DFT results

With r2SCAN meta-GGA, we obtain for Pd interstitial in a-WSi2 (initially placed in the largest voids and relaxed, averaged over sites) (remark: a learned potential made the glass) a q_Bader(Pd) at the lowest-barrier saddle point of -0.72 e, a volume assigned to palladium by Bader partitioning at the transition state of the lowest-activation-energy hop of 17.6 Å3, a μ(Pd) at the saddle point, lowest-barrier hop of 0 Bohr magnetons and a shortest interatomic distance to Pd at the saddle point of the minimum-barrier jump of 2.36 Å.